With r2SCAN, we obtain for a (031)-oriented surface of Rb₂Te₂ (rubidium telluride) (Pbam, no. 55) a surface energy of 0.22 J/m².

With r2SCAN, we obtain for ZrNbAg (P4/nmm) a resistivity at 300 K of a square wire 8 nm wide in r2SCAN, with any correction for spin-orbit coupling of 32.9 μΩ cm, a Drude lifetime of the electrons at 300 K in r2SCAN, with any correction for spin-orbit coupling of 7.5 fs, a phonon-limited resistivity at 77 K by Ziman's formula in r2SCAN, with any correction for spin-orbit coupling of 4.55 μΩ cm, a plasma energy in r2SCAN, with any correction for spin-orbit coupling of 4.81 eV, a rise of the phonon-limited resistivity with temperature at 300 K of 0.358 % per K and a ratio of the highest to the lowest resistivity by direction in r2SCAN, with any correction for spin-orbit coupling of 1.65.